- Cmc21 K2Se3(110) on Pmn21 Cu2MgSiSe4(010): r2SCAN+rVV10 with HSE06 band edges valence band step from Cu₂MgSiSe₄ to K₂Se₃ -0.17 eV, conduction band step from Cu₂MgSiSe₄ to K₂Se₃ -0.80 eV
- HfO₂ (001) (P4₂/nmc) on top of Cu (100) (Fm3̄m): r2SCAN+rVV10 (remark: an idealized interface; this method failed its lab check) reciprocal of the frozen-ion interface capacitance per unit area 0.6 m²/F, clamped-ion equivalent oxide thickness change ΔEOT 0.2 Å
- Ra (111) (Im3̄m) on top of Ag₃PS₄ (010) (Pmn2₁): r2SCAN+rVV10 (remark: this method failed a lab check: work of separation) interface separation energy 1.98 J/m2
- BeCu/BeTe (110) stack: r2SCAN with HSE06 band edges (remark: this method failed its lab check) n-type barrier height 1.46 eV, p-type barrier height 0.95 eV
- BiTeBr/SnSe₂ vdW heterojunction: r2SCAN+rVV10 Eb 10.56 meV Å⁻², interface spacing 3.477 Å, interface dipole (ID) -0.008 eV
- Mo₂N (100) (I4₁/amd) on top of Cu₃Al (001) (Pmmn): r2SCAN+rVV10 interface separation energy 2.94 J/m2, shortest interfacial contact distance 2.19 Å, contact potential difference Φ(Mo₂N) − Φ(Cu₃Al) -0.69 eV
- La₀.₅Bi₀.₅Sc₀.₅In₀.₅O₃–KTaO₃ heterointerface grown on KTaO₃(001): a dielectric-dependent hybrid + SOC valence band step from KTaO₃ to La₀.₅Bi₀.₅Sc₀.₅In₀.₅O₃ 0.892 eV, computed band gap Eg of La₀.₅Bi₀.₅Sc₀.₅In₀.₅O₃ 4.046 eV, computed band gap Eg of KTaO₃ 3.775 eV
- Bi on AlAs(110): r2SCAN specific interface energy γi 0.71 J/m2
- GaAs (100) (F4̄3m)/Ba₂HfS₄ (001) (I4/mmm) heterostructure: r2SCAN+rVV10 with HSE06 band edges valence band step from Ba₂HfS₄ to GaAs 2.06 eV, conduction band step from Ba₂HfS₄ to GaAs 1.74 eV
- In₀.₁₂₅Ga₀.₈₇₅N–Al₀.₂₅Ga₀.₇₅N heterointerface grown on GaN(0001): HSE06 + SOC conduction band step from In₀.₁₂₅Ga₀.₈₇₅N to Al₀.₂₅Ga₀.₇₅N 0.628 eV, computed band gap Eg of In₀.₁₂₅Ga₀.₈₇₅N 2.746 eV, computed band gap Eg of Al₀.₂₅Ga₀.₇₅N 3.683 eV
- P in place of Si at the interface of TiSi(001) on Si(111), 1.95×10¹⁴ per cm²: HSE06 (remark: an idealized interface; the same calculation in r2SCAN failed its lab check) Schottky barrier height change for electrons relative to the clean interface -0.11 eV
- 4H SiC (112̄0)/ZrO₂ (100) (Pca2₁) heterostructure: r2SCAN+rVV10 with HSE06 band edges valence band step from ZrO₂ to SiC 2.93 eV, conduction band step from ZrO₂ to SiC 0.57 eV
- P63/mmc Co(0001) on F-43m CdTe(111)B: r2SCAN+rVV10 with HSE06 band edges (remark: this method failed a lab check: a barrier's change between two metals on one substrate) n-type barrier height 0.38 eV, p-type barrier height 0.91 eV; vs experimental value: Co on CdTe: Schottky barrier for electrons = 0.7 eV (single crystal, n-type, chemically etched (Br in methanol) surface, approximate, I-V)
- CaAl₄O₇ (100) (C2/c)/CaGa₄O₇ (100) (C2/c) heterostructure: r2SCAN+rVV10 with HSE06 band edges valence band step from CaGa₄O₇ to CaAl₄O₇ -0.22 eV, conduction band step from CaGa₄O₇ to CaAl₄O₇ 1.18 eV
- Fm-3m Au(100) on P-3m1 SrZn2P2(0001): r2SCAN+rVV10 shortest interfacial contact distance 2.53 Å, dipole-induced potential shift at the interface 0.84 eV
- GeS (100) (Pnma) on top of BeO (101̄0) (P6₃mc): r2SCAN+rVV10 interface separation energy 0.46 J/m2, shortest interfacial contact distance 2.80 Å, dipole-induced potential shift at the interface 0.53 eV
- Pt₂Ge/diamond (110) stack: r2SCAN specific interface energy γi 3.97 J/m2
- HfSn/ZnSe (001) stack: r2SCAN with HSE06 band edges (remark: this method failed its lab check) n-type barrier height 0.72 eV, p-type barrier height 1.57 eV
- TiSi₂ (010) (Cmcm)/ZrO₂ (100) (Pca2₁): r2SCAN+rVV10 with HSE06 band edges (remark: this method failed a lab check: a barrier's change between two metals on one substrate) n-type barrier height 0.87 eV, p-type barrier height 4.63 eV
- IrSi (101) (Pnma)/Cs₂S₃ (110) (Cmc2₁): r2SCAN+rVV10 with HSE06 band edges (remark: this method failed a lab check: a barrier's change between two metals on one substrate) n-type barrier height 1.62 eV, p-type barrier height 0.79 eV
- SnO₂ (100) (P4₂/mnm) on top of Ga₂O₃ (101̄1) (R3̄c): r2SCAN+rVV10 interface separation energy 1.64 J/m2, shortest interfacial contact distance 1.88 Å, dipole-induced potential shift at the interface 0.30 eV
- TeO₂ (110) (P4₁2₁2) on top of CoSi₂ (111) (Fm3̄m), which rearranged: r2SCAN+rVV10 (remark: this method missed its lab check) out-of-plane static dielectric constant of the film material (bulk value) 21.1, optical permittivity ε_opt of the film material (bulk crystal, along the film normal) 5.02
- Ni₃Sn₄ (100) (C2/m)/Cu₂HgSiSe₄ (010) (Pmn2₁): r2SCAN+rVV10 with HSE06 band edges (remark: this method failed a lab check: a barrier's change between two metals on one substrate) n-type barrier height 0.23 eV, p-type barrier height 0.81 eV
- K-terminated KMgF₃ (001) (cubic perovskite type)–RuAl (110) interface: r2SCAN+rVV10 (remark: the interface didn't stay intact) equilibrium interface separation deq 2.60 Å